Computed values

| crystal | symmetry | case | method | remark | result |
|---|---|---|---|---|---|
| cleavage of the Si–Br bond in the SiH2(SiH3)–Br cluster model of halogen-etched silicon by OH⁻ in aqueous solution | - | explicit solvation by 3 extra waters, 1 molar etchant, direct channel, not via an adduct | DLPNO-CCSD(T)/CBS//B3LYP-D4 plus ωB97M-V/SMD solvation | this method missed its lab check; no saddle was found, so a constrained structure stands in for it | Gibbs energy of the transition state relative to the separated reactants (Si-O forms, Si-Br breaks and H transfer, 25 °C) 33.9 kJ/mol |
| Ta-substituted InGaZnO4 (R3m, 11.1% of the Ga sublattice, 1.4×10²¹ cm⁻³) | - | crystal with separate Ga and Zn layers, neutral dopants in a periodic supercell, undoped r2SCAN lattice parameters, without SOC | LAK on r2SCAN geometries | not checked against measurements | Fermi level above the conduction band edge 1.770 eV |
| Ni3Sn4 | C2/m | lattice constants b < c < a | r2SCAN + Boltzmann transport with electron-phonon scattering | this method missed its lab check | phonon-limited resistivity at 295 K (from the conductivity's mean over directions) 13.0 μΩ cm; electron mean free path at 295 K, as ρλ over the phonon-limited resistivity 10.6 nm |
| clean anatase-TiO2(101) slab | - | surface O atom (bonded to 3 Ti; 1.4 Å below the surface's top heavy atom; one of 6 alike) | PBEsol ΔSCF on r2SCAN+rVV10 geometries | - | core-level O 1s binding energy (from the vacuum level, calibrated to one measured line) 535.76 eV; core-level O 1s binding-energy shift (relative to the substrate's own line) 0.09 eV |
| In4AsP3 | P-43m | interstitial Mg, an ordered alloy | r2SCAN+rVV10 with HSE06 band edges | a further charge may be stable; a lower state may be missing | highest stable charge 2 e; lowest stable charge 0.00 e |
| low-density a-InGaZnO4 model with ρ = 5.24 g·cm⁻³ | - | O atom (bonded to 1 In and 2 Ga at 1.87 to 2.23 Å), quenched sample no. 1, free of defects | r2SCAN with semicore states | such values missed their lab check; a learned potential made the glass | quadrupole coupling C_Q of ¹⁷O 5.57 MHz |
| HfO2/SiO2/(001) Si heterostructure | - | Si dangling bond (backed by two Si and one O) with added CH3 (charge 0; 0.2 Å into the amorphous SiO2 from the Si/SiO2 interface at the channel's upper face; nearest its centre are C at 0.2 Å, H at 1.1 Å and H at 1.2 Å) in a stack | PBEsol on HSE06 geometries | atoms' shifts narrowly missed their lab check; one small model of the interface | initial-state O 1s binding-energy shift caused by the defect (one atom 3.4 Å from the defect's centre) 0.08 eV; initial-state Si 2p binding-energy shift caused by the defect (one atom 3.5 Å from the defect's centre) 0.03 eV; initial-state Si 2p binding-energy shift caused by the defect (mean over 3 atoms 3.6 Å from the defect's centre) 0.03 eV; initial-state Si 2p binding-energy shift caused by the defect (one atom 3.7 Å from the defect's centre, the lower in value of 2 sorts there) -0.01 eV; initial-state Si 2p binding-energy shift caused by the defect (one atom 3.7 Å from the defect's centre, the higher in value of 2 sorts there) 0.06 eV; initial-state Si 2p binding-energy shift caused by the defect (mean over 2 atoms 3.8 Å from the defect's centre) 0.02 eV |
| amorphous Si3N4 with 4.3 NH2 and 4.3 NH per nm² | - | reaction C3H7Cl2Si* + H2 → C3H8Cl2Si + H* at a full inhibitor layer of trichloro(propyl)silane (bound by Si(nPr)Cl3 + H* → SiC3H7Cl2* + HCl; 2.6 per nm²), 1.16 nm² cell | r2SCAN+rVV10 | this method missed its lab check on layers' densities and losses; a higher saddle may lie on the way; its edge-sharing tetrahedra may be unusually reactive; one patch of a glass that a learned potential made; the slab has a lower form | activation barrier (from the adsorbed state) 2.02 eV; transition-state energy (relative to the separated reactants) 1.96 eV |
| alpha-alumina | R-3c | substitutional As impurity at the Al site (As_Al), charge -2, atom: O with 3 Al at 1.82 to 1.91 Å and 1 As at 2.00 Å, 2.0 Å from the defect | PBEsol ΔSCF on r2SCAN geometries | such values missed their lab check | core-level O 1s binding-energy shift (relative to the perfect crystal) -1.28 eV |
| 4H-silicon carbide | P63mc | substitutional Ga impurity at the Si site (Ga_Si), 4H, hex. Si site, net charge -1, 1E+20 defects/cc, excl. free-carrier scattering | HSE06 (partly with r2SCAN force constants) + T-matrix and Boltzmann transport | the same calculation in r2SCAN missed its lab check on dopants that give free carriers; the defect's scattering is probably a little low; from a small supercell, whose images affect the defect strongly | mean phonon-defect scattering rate (2 THz) 0.21 ns⁻¹; mean phonon-defect scattering rate (3 THz) 1.6 ns⁻¹; mean phonon-defect scattering rate (4 THz) 9.5 ns⁻¹; mean phonon-defect scattering rate (6 THz) 310 ns⁻¹; mean phonon-defect scattering rate (8 THz) 85 ns⁻¹; mean phonon-defect scattering rate (12 THz) 70 ns⁻¹ |
| gas-phase ion-pair formation e⁻ + BMe2(OiPr) → BMe2⁺ + OiPr⁻ + e⁻ | - | - | B2GP-PLYP-D3(BJ)//ωB97X-D3(BJ) | not checked against measurements | thermochemical threshold energy at 0 K 10.11 eV |
| hafnium monosilicide(110) surface | Pnma | outer planes as cut: Hf/Hf/Si/Si at depths of 0.0/0.5/0.9/1.2 Å, axes: 6.9 × 3.8 × 5.2 Å | optB88-vdW//rev-vdW-DF2 | not checked against measurements | work function 3.54 eV |
| amorphous In-Ga-Zn oxide (In:Ga:Zn = 1:4:1) | - | Zn atom (bonded to 6 O; to 4 O without the defect; 3.45 Å from the defect) at an O vacancy (charge 0; the missing O was bonded to 1 In and 2 Ga; nearest metals In at 1.1 Å, Ga at 1.5 Å, Ga at 3.2 Å, Ga at 3.3 Å and Ga at 3.4 Å) | r2SCAN | such values missed their lab check; a learned potential made the glass; includes a lasting rearrangement of the glass | quadrupole coupling C_Q of ⁶⁷Zn 18.5 MHz; field-gradient asymmetry η 0.54 |
| Langmuir–Hinshelwood step cyclo[CH(O)CHCHCHCHCH](a) + O(a) → cyclo[CCHCH(O)CHCHCH](a) + OH(a) over Ru(10-15) | - | - | r2SCAN+rVV10//rev-vdW-DF2 | not checked against measurements | reaction energy (each species adsorbed separately) 0.37 eV |
| amorphous In3GaZn2O8 with an amorphous HfO2 overlayer | - | Hf atom (bonded to 5 O at 1.90 to 2.10 Å; 4.5 Å from the defect's centre; 1.6 Å into the amorphous HfO2 from the interface) at an O vacancy with added H (charge +3; 0.3 Å into the amorphous HfO2 from the interface) in a stack | PBEsol ΔSCF on HSE06 geometries | atoms' shifts narrowly missed their lab check; one small model of the interface; includes a wider rearrangement of the stack; atoms move off their sites; the passivant doesn't stay bonded at the defect; the frozen core made Hf's shifts 21% too large in test molecules | core-level Hf 4f binding-energy shift (relative to the mean line inside the amorphous HfO2 without the defect) 0.38 eV; initial-state part of the Hf 4f shift (relative to the mean line inside the amorphous HfO2 without the defect) 0.31 eV; final-state (screening) part of the Hf 4f shift (relative to the mean line inside the amorphous HfO2 without the defect) 0.07 eV |
| polar orthorhombic (Pca21) ZrO2 with Cr on 12.5% of the cation sites and compensating vacancies on 3.12% of the O sites | - | σ = 0, Zr28Cr4O62 SQS (one configuration), homogeneous P reversal through Pbcm, O anions traversing the metal planes | LDA | the same calculation in r2SCAN+rVV10 missed its lab check; includes an atom's hop to another site; real films switch at far lower fields | intrinsic coercive field from the path's steepest slope (forward) 20.8 MV/cm; intrinsic coercive field from the path's steepest slope (backward) 18.4 MV/cm |
| the gas-phase reaction Ru(acac)2(CO)2 + NH3 → Ru(NH2)(acac)(CO)2 + Hacac | - | acac: acetylacetonato | ωB97M(2)//PBE0-D3(BJ) | not checked against measurements; the saddle lies below the separated products; a lower saddle may have been missed; the barrier from the reactants' complex may be much higher | activation enthalpy at 298 K (one step, from separated reactants) 97.6 kJ/mol |
| gaseous HfCp2(NH2)⁺ | - | singlet, cation of: amidobis(cyclopentadienyl)hafnium | ωB97X-D3(BJ) | - | zero-point energy 5.359 eV |
| Pca2_1 HfO2 (001) slab in vacuum (6 cation layers) | - | without surface passivation, polar axis along [001], surfaces designated by the film's polarization as cut | r2SCAN+rVV10 | this method missed its lab check; the film left that phase as it relaxed, and what it became depends on the search | change from the bulk in the spacing between cation layers 1 and 2 (counted from the polarization's positive face) 4.6 %; change from the bulk in the spacing between cation layers 2 and 3 (counted from the polarization's positive face) 4.1 %; change from the bulk in the spacing between cation layers 3 and 4 (counted from the polarization's positive face) 3.8 %; change from the bulk in the spacing between cation layers 4 and 5 (counted from the polarization's positive face) 4.1 %; change from the bulk in the spacing between cation layers 5 and 6 (counted from the polarization's positive face) 4.6 % |
| gas-phase dissociation InCl2(OEt)⁻ → InCl2⁻ + OEt | - | - | ωB97M-V//ωB97X-D3(BJ) | not checked against measurements; a structure keeps a stray imaginary mode | dissociation energy at 0 K 1.66 eV |
| e + ZrOF2 → F + ZrOF+ + 2e (dissociative ionization, gas phase) | - | - | ωB97M-V//ωB97X-D3(BJ) | not checked against measurements | thermochemical threshold energy at 0 K 13.67 eV |
| gaseous SiBr2 | - | name: dibromosilylene | binary-encounter-Bethe (BEB) theory on Hartree-Fock orbitals with an ωB97M-V threshold | not checked against measurements | electron-impact ionization rate coefficient (Maxwellian electrons, kT = 2 eV) 3.9e-16 m³/s; electron-impact ionization rate coefficient (Maxwellian electrons, kT = 3 eV) 3.2e-15 m³/s; electron-impact ionization rate coefficient (Maxwellian electrons, kT = 5 eV) 1.9e-14 m³/s; electron-impact ionization rate coefficient (Maxwellian electrons, kT = 10 eV) 9.2e-14 m³/s |
| single In impurity in OSG (SiCOH) with a CH3/Si ratio of 1 | - | total charge +1, sample mean over the set of cells | HSE06 on r2SCAN geometries | not checked against measurements; the glass is a bond-switching model | barrier to migrate 10 Å from its lowest site 0.85 eV |
| isolated Ir⁰–Au⁰ atom pair | - | lowest electronic state located, positive if the negative end points away from Au | scalar-relativistic r2SCAN | - | dipole moment (1 Å apart) 0.87 D; dipole moment (1.1 Å apart) 0.31 D; dipole moment (1.2 Å apart) -0.76 D; dipole moment (1.3 Å apart) -1.56 D; dipole moment (1.4 Å apart) -0.28 D; dipole moment (1.5 Å apart) 0.35 D |
| perovskite compound LaScO3 | - | stress-free Pnma structure | r2SCAN+rVV10 | not checked against measurements | mean bond length of La 2.518 Å; shortest bond of La 2.380 Å; effective coordination number of La 6.6; largest displacement of La from its ideal site 0.26 Å; mean bond length of Sc 2.098 Å; shortest bond of Sc 2.091 Å |
| reaction Se(CF3)2(g) + e⁻ → Se(CF3)⁻(g) + CF3(g) | - | - | PBE0-D3(BJ)//ωB97X-D3(BJ) | not checked against measurements | thermochemical threshold energy at 0 K -0.26 eV |
| W(110)/a-SiO2/W(110) stack with 1.8 extra O atoms per nm² | - | W atom (bonded to 1 O at 2.34 Å and 10 W at 2.65 to 3.18 Å; in the electrode's outer plane) in a stack | LAK ΔSCF on r2SCAN geometries | atoms' shifts narrowly missed their lab check; one small model of the interface; the stack has a lower, rebuilt form | core-level W 4f7/2 binding energy (from the Fermi level, calibrated to one measured line) 31.06 eV; core-level W 4f binding-energy shift (relative to the mean line inside the electrode) -0.12 eV |
| gaseous AuCl3⁻ | - | doublet, anion of: gold trichloride | ωB97X-D3(BJ) | - | Hirshfeld charge on the Au atom 0.28 e; least positive Hirshfeld charge on one Cl atom -0.44 e; most positive Hirshfeld charge on one Cl atom -0.40 e; Hirshfeld spin population on the Au atom 0.50; lowest Hirshfeld spin population on one Cl atom 0.09; highest Hirshfeld spin population on one Cl atom 0.33 |
| Si-doped polar orthorhombic (Pca2_1) HfO2 with Si on 3.12% of the cation sites and uncompensated vacancies on 3.12% of the O sites | - | σ = 0, Hf31SiO62 SQS (one configuration), homogeneous P reversal through Pbcm, O anions traversing the metal planes | r2SCAN | the same calculation in r2SCAN+rVV10 missed its lab check; real films switch at far lower fields | intrinsic coercive field from the path's steepest slope (forward) 19.1 MV/cm; intrinsic coercive field from the path's steepest slope (backward) 17.3 MV/cm |
| perovskite SrTiO3 with 4 La for Sr and 4 Al for Ti in 8 formula units | - | one quasi-random cell, stress-free, space group Cc, pseudocubic axes a ≤ b ≤ c, single domain at 0 K and fixed strain | LDA | the same calculation in r2SCAN+rVV10 missed its lab check; omits the quantum motion that keeps real SrTiO3 non-polar | permittivity between fields of ±1 MV/cm (along a) 40.9; polarization induced by 1 MV/cm (along a, in the stiffer sense) 3.53 μC/cm²; energy density stored at 1 MV/cm (along a, in the stiffer sense) 1.76 J/cm³; polarization induced by 1 MV/cm (along a, in the softer sense) 3.54 μC/cm²; energy density stored at 1 MV/cm (along a, in the softer sense) 1.77 J/cm³ |
| (100)-oriented 180° domain boundary in polar orthorhombic ZrO2, space group Pca2_1 | - | with the tetragonal pattern reversed and the polar layers in register, at +1% biaxial strain across the polar axis | r2SCAN+rVV10 | not checked against measurements | calculated band gap (of a single domain, on the supercell's k-mesh) 4.40 eV; calculated band gap (with the walls, on the supercell's k-mesh) 4.11 eV; valence band edge relative to a single domain's 0.19 eV; conduction band edge relative to a single domain's -0.11 eV |
| the gas-phase dissociative ionization e⁻ + tBuNHNH2 → (CH3)2CNHNH2⁺ + CH3 + 2 e⁻ | - | parent molecule: tert-butylhydrazine | CCSD(T)//ωB97X-D3(BJ) | - | thermochemical threshold energy at 0 K 8.61 eV |